Compound, Method, Result
B(C(F)F)Cl2 (T = 150 °C), "PySCF (B3LYP, small basis)", transition state energy E_TS on the oxide surface 0.23 eV; reaction energy ΔE on oxide -0.53 eV; log10 of the oxide selectivity -2.79
"B(C(F)(C(F)(F)F)C(F)(F)F)(C(F)(F)C(F)(F)F)Cl, 100 °C", B3LYP-D3(BJ), transition state energy E_TS on the oxide surface 0.02 eV; reaction energy ΔE on oxide -0.84 eV
"GeH3(OMe), 200 °C", B3LYP-D3(BJ), transition state energy E_TS on the oxide surface 0.67 eV; reaction energy ΔE on oxide -0.19 eV
"SiMeCl2(NMe2), 400 °C", our DFT code (PBE-D3), "transition state energy E_TS on the oxide surface 0.17 eV; reaction energy ΔE on oxide -0.54 eV; log10 of the oxide selectivity -0.10; log₁₀ of the saturation dose for coating the hole, in Pa·s 3.86"
HMe2GeNMe2 precursor at a temperature of 100 °C, B3LYP-D3(BJ), transition state energy E_TS on the oxide surface -0.08 eV; reaction energy ΔE on oxide -0.58 eV
MeSiHCl2 at T = 300 °C, B3LYP-D3(BJ), transition state energy E_TS on the oxide surface 0.50 eV; reaction energy ΔE on oxide -0.41 eV
"SiMe3(N1CCC1), 200 °C", our DFT code (PBE-D3), transition state energy E_TS on the oxide surface 0.22 eV; reaction energy ΔE on oxide -0.65 eV
"(dimethylamino)(methyl)(2,2,2-trifluoroethoxy)borane at 250 °C", our DFT code (PBE-D3), "transition state energy E_TS on the oxide surface 0.36 eV; reaction energy ΔE on oxide -0.12 eV; log10 of the oxide selectivity 2.23; log₁₀ of the saturation dose for coating the hole, in Pa·s 6.69"